Simulation summary

As4SSe5, two-dimensional (2D) nanosheet by rVV10 => calculated lowest direct bandgap 1.131 eV
θ-TaN [P-6m2], -3% biaxial strain in the (0001) plane, other dimensions held by PBEsol => electronic DOS in a window of about ±0.2 eV centered on the Fermi energy 0.032 states/eV per atom, total energy per atom referenced to zero strain 59.27 meV/atom, mean in-plane normal stress in the tension-positive convention -31.03 GPa
TaWTiN3 [Cm], uniaxially strained by +0.5% along [010] by PBE => volume per atom 10 Å3/atom
PtPdF8 [C2], +1% uniaxial strain along [100], other dimensions held by PBE (remark: doubtful) => hole effective mass (harmonic mean over directions) 3.281 m_0
MgCd2HgSe4 [Cm] by PBEsol => enthalpy of formation -0.6 eV/atom
In2Ga3P5 [R3m] by LDA => effective mass of electrons 0.09 m_0
YScGa4N6 [Cm], biaxially strained by +1.2% in the (001) plane by GLLB-SC => hole effective mass (harmonic mean over directions) 2.048 m_0
CrTaNbC3 [Amm2], spins ferromagnetic by r2SCAN => net spin moment 0.4 μB/atom
CuCd2Al [Pm] by PBEsol => electronic DOS in a window of about ±0.2 eV centered on the Fermi energy 0.228 states/eV per atom
GaAlAsP [Pm], uniaxial strain ∥ [010]: -4.5%, transverse dimensions constant by GLLB-SC => effective mass of electrons 0.31 m_0
SnGeO4 [Cmmm], uniaxially strained by +3% along [001] by rigid-ion Morse (force field) (remark: without LO-TO splitting) => highest optical phonon frequency at Γ 911 1/cm
NbW3Si8 [C2/m] by PBE => D_calc 8.631 g cm⁻³, mean nearest-neighbor separation 2.633 Å, a 8.585 Å, cell parameter along the b axis 3.240 Å, lattice constant c 12.58 Å, angle β between the conventional lattice vectors a and c 107.1 degrees